| compound | case | functional | distance from Ce to O (the 3 nearest O) [Å] | stretching force constant between Ce and O (the 3 nearest O) [eV/Å²] | distance from Ce to O (the 4th nearest O) [Å] | stretching force constant between Ce and O (the 4th nearest O) [eV/Å²] |
|---|---|---|---|---|---|---|
| zinc monoxide | substitutional cerium impurity at the zinc site, defect charge of +2 | HSE06 hybrid DFT | 2.09 | 10.9 | 2.15 | 8.4 |